compound  symmetry  case  theory  remark  workfunction [eV]
ZrNb3C2N2  P4/mmm  (110) surface, 11.1 Å film  SG4  -  3.2
Ag₂AsMn₂S₆(110) slab  C2/m  thickness t = 10.1 Å  r²SCAN  not the ground state; doubtful  5.0
Ag₂Mg₄Sr(001) slab  P4₂/mnm  thickness t = 6.8 Å  r²SCAN  -  3.3
GaNi₂Pt(100) slab  I4̄m2  thickness t = 5.6 Å  optB88-vdW  -  4.8
Ti2Ge  P4/nmm  (001) surface, 14.2 Å film  r²SCAN  -  3.7
PtU(112̄0) slab  R3̄m  thickness t = 8.5 Å  GGA-PBEsol  -  3.7
SrPtAgGa2  P4/nmm  (100) surface, 6.6 Å film  r²SCAN-L  -  3.6
AgRhTe₄(100) slab  P2/m  thickness t = 10.2 Å  HSE  -  5.4
Ge₂NSc₂Y₂(100) slab  I4/mmm  thickness t = 6.4 Å  DFT-LDA  -  3.5
ordered Hf₀.₇₅Ti₀.₂₅P  -  thin film exposing the (112̄0) face, ~7 Å thick, outermost P replaced by Sb  vdW-DF3-opt2  -  4.5
Sc3Ru2Ir  -  (10-10) film, about 8 Å thick ({211} on the underlying cubic axes), with Rh for the outermost Ir  r²SCAN  -  3.6
AgBiSr(001) slab  P4/nmm  thickness t = 7.5 Å  GGA-PBEsol  -  2.5
C₂Nb₂V(001) slab  C2/m  thickness t = 5.5 Å  HSE  -  3.1
Rh₅TiZn₂(100) slab  I4/mmm  thickness t = 9.8 Å  BEEF-vdW  -  5.0
NiRh₅  -  thin film exposing the (110) face, ≈8-Å-thick layer, film plane {100} in the underlying cubic frame  HISS  -  5.3
AlMoRu(110) slab  I4mm  thickness t = 8.3 Å  GGA-PBEsol  -  4.7
In₂Pd₈Zn(110) slab  C2/m  thickness t = 11.7 Å  r²SCAN+SOC  -  4.5
MgIn6Sn2  P-3m1  (0001) surface, 9.9 Å film  GGA-PBEsol  -  3.8
Y5RuAg4  -  (101) film, about 10 Å thick (on the ordered crystal's own axes)  HSE  -  3.4
La₃SSb₂(101̄0) slab  P3̄m1  thickness t = 11.5 Å  GGA-PBEsol  -  3.2
RhTi₂(001) slab  I4/mmm  thickness t = 4.8 Å  r²SCAN  -  3.8
MnV₁₀(001) slab  C2/m  thickness t = 9.7 Å  r²SCAN+rVV10  -  4.0
Mo₄NbW(010) slab  Cmm2  thickness t = 4.5 Å  r²SCAN+SOC  -  4.5
MoSi₂  -  thin film exposing the (001) face, ~8 Å thick, outermost Si replaced by Ge  DFT-LDA  -  4.6